First-principles data

Pa₄N₅Te₃ (P4/nmm) was studied in DFT (r2SCAN), where its volume equals 20.8 Å³/atom.
LiCuAl₂Se₄ (Pc) was studied in r²SCAN+rVV10, where its bulk modulus equals 56 GPa.
Within the study of doping limits (r²SCAN, against HSE06's band edges), RhGeTe (Pbca) is found to have a n-type doping limit below the conduction-band bottom of -0.70 eV, a p-type doping limit above the valence-band top of -0.13 eV and a lower doping limit of -0.70 eV.
Within DFT (r2SCAN), the (031) surface plane of La₅Sc (Cmcm) (remark: on (031), C next to Sc, H to La and Sc) is found to have a barrier to splitting gaseous CH4 in r2SCAN of 0.59 eV, a barrier to splitting adsorbed CH4 in r2SCAN of 0.70 eV and a transition-state energy for splitting CH4 in r2SCAN of 0.59 eV.
Rb₈Hg₄AlVSi₂Te₁₆ (P4̄2m) was studied in r²SCAN+rVV10, where its bulk modulus equals 21 GPa.
Within DFT (r2SCAN), Hf₅Ge₂Si₃O₂₀ (I4̄) is found to have a shear modulus of 105 GPa and a Young's modulus of 274 GPa.
Within HSEsol, Ag₁₅CuCd₈Ge₈Se₃₂ (P1) is found to have an energy of formation of -0.38 eV/atom.
Zr₅Ge₃O₁₆ (P4̄) (ion: O, by: vacancy, directions: 1) was studied in a learned potential (on structures that it relaxed and DFT didn't), where its migration barrier for O by vacancies along the easiest path, by a learned potential equals 1.37 eV.
Fe(SO4)(OH) (P-1) was studied in r²SCAN+U+rVV10, where its volume equals 10.5 Å³/atom.
An Agᵢ center in NaScTi₂Se₂S₄ (C2/m) was studied in r²SCAN+rVV10 (remark: may include the filling of a band), where its binding energy of one added Ag atom equals -0.35 eV.
Sc₂BiSb (P4/mmm) was studied in DFT (r2SCAN), where its shear modulus equals 39 GPa and its Young's modulus equals 97 GPa.
BaLuGaO₂S₂ (Pnma) was studied in r²SCAN+rVV10, where its density equals 5.54 g/cm³, its energy above competing phases equals 180 meV/atom and its cohesive energy equals 5.50 eV/atom.
Within r²SCAN+rVV10, Mg₁₀(CN₂)₉BrCl (P3m1) is found to have a barrier to sliding of 0.83 meV/Å².
Ga2SiO5 (Pnma) was studied in hybrid DFT (HSE06), where its computed band gap equals 5.44 eV.
Within DFT (r2SCAN), BiGaO₃ (Ia3̄) is found to have a density of 8.05 g/cm³, an energy above competing phases of 70 meV/atom and a cohesive energy of 4.36 eV/atom.
La₅Ni₂PtGa₂Si₃BrF (P3m1) was studied in r²SCAN+rVV10, where its density equals 6.72 g/cm³, its energy above competing phases equals 54 meV/atom and its states at Fermi level equals 0.54 per eV per atom.
Rh2GeSi (Pmc21) was studied in DFT (r2SCAN), where its net moment equals 0.00 μB/atom.
Within r²SCAN+rVV10, Hg₂Br₃F (C2/m) is found to have a bulk modulus of 10 GPa.
Within DFT (r2SCAN), CoRh2Zn (P4/mmm) is found to have a net moment of 0.96 μB/atom.
The (103) surface plane of Co₃Rh₃Al₂ (P4/mmm) was studied in DFT (r2SCAN), where its surface energy equals 2.28 J/m2.
Within DFT (r2SCAN), TbY₂Au₂As₄ (C2/m) is found to have a volume of 23.0 Å³/atom.
MoRe2As7 (Fmm2) was studied in r²SCAN+rVV10, where its shear modulus equals 119 GPa and its Young's modulus equals 291 GPa.
Within r²SCAN+U, PtTa₁₆Mo₇O₄₈ (Cm) is found to have an energy of formation of -2.68 eV/atom.
Within DFT (r2SCAN), NdCoGa (Pnma) is found to have an elongation of the equilibrium shape of 1.21, a flatness of the equilibrium shape of 1.03, a share of the equilibrium shape on its main form of face of 49 %, a mean surface energy of the equilibrium shape of 1.13 J/m², a formation energy of a 5 nm particle of -0.210 eV per atom and a sphericity of the equilibrium shape of 0.91.